DFT results

Calculations on V_O + N near the interface of a-SiO$_{2}$ on a-InGaZnO$_{4}$ (model 2) (1.8 Å into the amorphous SiO2 from interface 2) with DFT (r2SCAN) (remark: one site in one model; not checked against measurements) yield a passivation reaction energy referenced to N$_{2}$ molecules, with the Fermi level at mid-gap of amorphous InGaZnO$_{4}$ (negative = exothermic) of 2.82 eV and a passivation reaction energy with NH$_{3}$ as source and 3/2 H$_{2}$ as by-product, E$_{F}$ at mid-gap of amorphous InGaZnO$_{4}$ (negative if exothermic) of 3.81 eV.
Calculations on oxygen vacancy with incorporated nitrogen near the interface between amorphous HfO$_{2}$ and the amorphous InGa$_{3}$Zn$_{2}$O$_{8}$ beneath it (2.0 Å into the amorphous HfO2 from interface 1) with HISS (remark: one site in one model; includes a wider rearrangement of the stack; a lower structure may be missing; not checked against measurements) yield a passivation reaction energy referenced to N$_{2}$ molecules, with the Fermi level at mid-gap of amorphous InGa$_{3}$Zn$_{2}$O$_{8}$ (negative = exothermic) of -0.02 eV and a passivation reaction energy with NH$_{3}$ as source and 3/2 H$_{2}$ as by-product, E$_{F}$ at mid-gap of amorphous InGa$_{3}$Zn$_{2}$O$_{8}$ (negative if exothermic) of 1.20 eV.